## 4H-carborundum in P63mc, Ta substituting for C, 4H structure, tantalum relaxes away from the quasi-cubic carbon site, net charge +2, 1 electron unpaired, 1 × 10^20 defects/cm^3, ignoring scattering by free carriers
PBEsol (partly with r2SCAN force constants) + T-matrix and Boltzmann transport results
remark: the same calculation in r2SCAN missed its lab check on dopants that give free carriers; the defect's scattering is probably a little low; leaves out scattering by the defect's spin or reorientation; from a small supercell, whose images affect the defect strongly
lattice thermal conductivity at 300 K (perpendicular to c): 86.3 W/(m K)
lattice thermal conductivity at 300 K (along c): 83.6 W/(m K)